| Compound | Symmetry | Case | Theory | Remark | Result |
|---|---|---|---|---|---|
| gas-phase reaction Ti(N(CH3)2)2Cl2 → TiH(N(CH3)2)Cl2 + CH3NCH2 | - | - | PBE0-D3(BJ) | the same calculation in ωB97M-V missed its lab check on main-group barriers; the saddle lies below the separated products | activation enthalpy at 298 K (one step) 208.4 kJ/mol; activation entropy at 298 K and 1 bar (one step) -12 J/(mol K) |
| gas-phase dissociation Al(SiMe3)Cl → Al(SiMe3) + Cl | - | - | ωB97M-V//ωB97X-D3(BJ) | not checked against measurements | bond dissociation energy at 0 K 3.97 eV |
| S substituting for Al at the metastable form of the coincidence interface of NiAl(110) with N-terminated wurtzite AlN(000-1) | - | solute coverage 1 atom per 0.93 nm², 8:11 coincidence cell, 12.4° rotation, AlN strained 3.7% and -2.7% | r2SCAN meta-GGA | not checked against measurements; an idealized interface, with no sites tried inside the AlN; the clean interface may be only metastable; the conductor would break within itself first; the fracture surfaces are metastable | free-surface segregation energy from a substitutional site in bulk NiAl (negative if bound) (solute on the NiAl fracture surface) -3.56 eV |
| interstitial H in non-crystalline In2O3 | - | mean over samples, Fermi level at the conduction band minimum, against ½H2 | HSE06 (relaxed in HSE06) | a learned potential made the glass; the activation energy is too high, to judge by measurements | lowest formation energy plus long-range migration barrier (charge +1) -0.31 eV |
| isolated neutral C–Co diatomic system | - | screened-to-unscreened ratio of the internuclear potential, for the lowest state found | scalar-relativistic r²SCAN | not checked against measurements; r2SCAN's free Co atom has a configuration that isn't the lowest in CCSD(T) | screening function (0.6 Å apart) 0.0458; screening function (0.7 Å apart) 0.0274; screening function (0.8 Å apart) 0.0163; screening function (0.9 Å apart) 0.00938; screening function (1 Å apart) 0.00495; screening function (1.1 Å apart) 0.00196 |
| wurtzite AlN | P63mc | As on N's site, charge +1, spin 1/2, about C3v symmetry, nucleus: As with 4 Al at 2.27 to 2.47 Å, part of the defect and with the most spin | PBEsol on HSE06 geometries | the isotropic part lacks core polarization; in a test radical the isotropic part was over 25% off the all-electron value | isotropic ⁷⁵As hyperfine coupling a 21.8 MHz; axial ⁷⁵As hyperfine coupling b (A∥ = a + 2b) 177 MHz |
| RuAl | Pm-3m | free-standing 1.04 nm thick (100) film, 7 atomic layers, both faces Al-terminated, with 5.6 Cl atoms/nm² adsorbed in an ordered layer on the top face, 300 K, current along [011] | PBEsol on rescaled r²SCAN geometries | not checked against measurements | ballistic conductance per width 10.8 G₀/nm; ballistic conductance per cross-sectional area 0.807 ×10¹⁵ S/m²; ratio to the bulk's ballistic conductance per area 0.589; ratio to the bulk's conductivity (at the same constant relaxation time) 0.488; ratio to the clean film's ballistic conductance (along the same crystal direction) 1.03 |
| gaseous OsOF4 | - | name: tetrafluorooxoosmium | ωB97M-V//ωB97X-D3(BJ) | - | Os 5d share of the orbital emptied by vertical ionization 64 %; F 2p share of the orbital emptied by vertical ionization 34 %; root-mean-square radius of the orbital emptied by vertical ionization 1.4 Å |